Calculated properties

| Compound | Space group | Functional | Result |
|---|---|---|---|
| Ag₂BaBr₄ | I-42d | r2SCAN+rVV10 | DOS effective mass m_d* of the conduction band 0.33 mₑ; effective DOS N_c (T = 300 K) 4.8e+18 cm⁻³; energy distance from the lowest conduction band to the next 1.48 eV; hole effective mass m_p* 2.5 mₑ; valence-band density-of-states effective mass 4.3 mₑ; N_v at 300 K 2.3e+20 cm⁻³ |
| RhNiRbS₃ | P2₁/m | DFT-r2SCAN | DOS effective mass m_d* of the conduction band 9.7 mₑ; effective DOS N_c (T = 300 K) 7.6e+20 cm⁻³; energy difference from the first conduction band to the next with the same spin 0.33 eV; hole effective mass m_p* 1.8 mₑ; valence-band density-of-states effective mass 3.4 mₑ; N_v at 300 K 1.6e+20 cm⁻³ |